Calculated properties

In-Ga-Zn oxide (amorphous, 2:1:1 metal atomic ratio), O atom (neighbours Ga at 1.94 Å (which has 5 O), Zn at 2.00 Å (5 O), In at 2.10 Å (5 O)), no defects, quench #1
functional: LAK ΔSCF on r2SCAN geometries
remark: not checked against measurements; a learned potential made the glass
O 1s chemical shift in binding energy, referenced to the average of all O sites in the defect-free film: 0.25 eV

amorphous oxide of In and Ga in the atomic ratio 1:5, O atom (neighbours Ga at 1.88 Å (which has 4 O), Ga at 1.98 Å (5 O), Ga at 2.10 Å (5 O), Ga at 2.23 Å (6 O); H at 2.25 Å; 2.25 Å from the defect) at interstitial H (charge 0; as H on metal; nearest metals Ga at 2.1 Å, Ga at 2.2 Å, Ga at 2.9 Å, Ga at 2.9 Å and In at 3.1 Å)
functional: r²SCAN
remark: a learned potential made the glass; the structure isn't a minimum in HSE06; this form is never the stable one in HSE06
oxygen-17 isotropic hyperfine coupling (HFC): -30.4 MHz
¹⁷O hyperfine coupling A_xx (smallest-magnitude principal value): -16.0 MHz
intermediate-magnitude principal value of the ¹⁷O hyperfine tensor: -16.4 MHz
oxygen-17 principal hyperfine parameter A of largest magnitude: -58.8 MHz

inverse spinel zinc orthostannate (P4₁22), substitutional Gd on the Zn site (Gd_Zn), 4c Wyckoff site, 4 O neighbors, mean distance 1.99 Å
functional: r²SCAN
Bader charge of the Gd atom in charge state +1: 2.19 e

InGaZnO₄ in a low-density amorphous state at 5.53 g/cm³, Zn atom (bonded to 4 O; 3.04 Å from the defect) at an O vacancy holding one H (charge -1; as H on metal; the missing O was bonded to 2 In and 1 Ga; nearest metals Ga at 2.0 Å, In at 2.6 Å, In at 2.9 Å, Ga at 2.9 Å and Zn at 3.3 Å)
functional: LAK on r2SCAN geometries
remark: such values missed their lab check; a learned potential made the glass; metals trap two of the electrons, and in HSE06 such forms are almost never as stable as charge +1
C_Q(⁶⁷Zn): 21.7 MHz

zinc blende GeSi (F4̄3m), H interstitial (Hᵢ), ordered alloy, total magnetic moment 1 μB for q = 0 and 0 μB for q = -1
functional: HISS + one-dimensional multiphonon theory with HSE06 coupling
remark: one charge is never the lowest (negative U); from an extrapolated curve; other routes probably dominate; such values missed their lab check badly, and real capture can be far faster
direct MPE electron capture cross section at room temperature (initial charge 0): 2.2e-19 cm²

F_O in amorphous In-Ga oxide (In:Ga = 3:1), site-averaged
functional: HSE06 (relaxed in HSE06)
remark: a learned potential made the glass; not checked against measurements; the sites that gave a value needn't be typical
energy of reaction of ½F₂ with the oxygen vacancy of charge 0 to give a filled site of charge +1 (Fermi level at the bottom of the conduction band, negative if energetically favourable): -4.55 eV

adsorbed CH₃I on Ni/Si-terminated NiSi(111)
functional: detailed balance with unit sticking on rev-vdW-DF2
remark: this method missed its lab check on binding energies
log10 of the desorption rate constant in s⁻¹ at 200 °C: 8.9
log10 of the desorption rate constant in s⁻¹ at 300 °C: 9.9
log10 of the desorption rate constant in s⁻¹ at 400 °C: 10.6

quartz (silica) (P3₂21), complex of substitutional B on the Si site and substitutional B on the Si site (B_Si–B_Si), charge -1, spin 1/2, about C1 symmetry, nucleus: Si with 4 O at 1.59 to 1.63 Å, 3.42 Å from the atom with the most spin
functional: r2SCAN on HSE06 geometries
Voronoi spin population of the atom: 0.000 electrons

M-phase (P21/c) Hf₀.₅Zr₀.₅O₂ (100) film with 6 layers of metal ions and vacuum on both sides, alternating planes of hafnium and zirconium, uptake of 1 H₂O per 27 Å² cell on each face
functional: PBEsol on r2SCAN+rVV10 geometries
remark: not checked against measurements; sensitive to the arrangement of H
magnitude of the vacuum-level offset between the two faces: 0.01 eV

surface reaction SiH₄* → SiH₃* + H* on the silicon-terminated (111) face of C54-phase TiSi₂ at an initial CH₃CH(CH₃)O coverage of 4.4 per nm², surface cell area 1.36 nm²
functional: r2SCAN+rVV10//rev-vdW-DF2
remark: the same calculation in rev-vdW-DF2 missed its lab check on clean surfaces' barriers; the surface itself rearranges; the layer rearranges into a lower form than its reference; an adsorbed state may be short-lived; it may split as it lands; the layer has a lower arrangement that the search missed; counts from the reactant's rearranged layer; the top may be too high, as its layer is in a higher form than the reactant's; the search may have missed a lower arrangement of the layer
energy barrier for the surface reaction from the adsorbed initial state: 0.70 eV

In-Ga-Zn oxide (amorphous, 5:1:3 metal atomic ratio), O atom (neighbours Ga at 1.85 Å (which has 5 O), In at 2.12 Å (5 O), In at 2.12 Å (4 O); 3.27 Å from the defect) at an O vacancy (charge +1; the missing O was bonded to 3 In and 1 Zn; nearest metals In at 1.9 Å, In at 2.1 Å, In at 2.7 Å, Zn at 2.7 Å and In at 3.6 Å)
functional: r²SCAN
remark: not checked against measurements; a learned potential made the glass; it may ionize in a larger cell; this form is never the stable one in HSE06
oxygen-17 isotropic hyperfine coupling (HFC): -37.3 MHz
¹⁷O hyperfine coupling A_xx (smallest-magnitude principal value): -27.1 MHz
intermediate-magnitude principal value of the ¹⁷O hyperfine tensor: -27.2 MHz
oxygen-17 principal hyperfine parameter A of largest magnitude: -57.6 MHz

zinc blende boron phosphide (F4̄3m), substitutional Mo on the B site (Mo_B), charge state -1, free-carrier scattering neglected, defect concentration 1 × 10²⁰ cm⁻³
functional: r2SCAN + T-matrix and Boltzmann transport
remark: this method missed its lab check on dopants that give free carriers
average phonon-defect relaxation rate 1/τ at 1.5 THz, force-constant change only: 0.076 ns⁻¹
average phonon-defect relaxation rate 1/τ at 2 THz, force-constant change only: 0.24 ns⁻¹
average phonon-defect relaxation rate 1/τ at 3 THz, force-constant change only: 1.3 ns⁻¹
average phonon-defect relaxation rate 1/τ at 4 THz, force-constant change only: 4.4 ns⁻¹
average phonon-defect relaxation rate 1/τ at 6 THz, force-constant change only: 94 ns⁻¹
average phonon-defect relaxation rate 1/τ at 8 THz, force-constant change only: 170 ns⁻¹